CsK₂O₂Rh [I4/mmm] | DFT-PBEsol | net magnetic moment 0.3 μB per atom
AgAu₇CoSn₃ [Imm2] | DFT-HSE06 (remark: doubtful) | net magnetic moment 0.1 μB per atom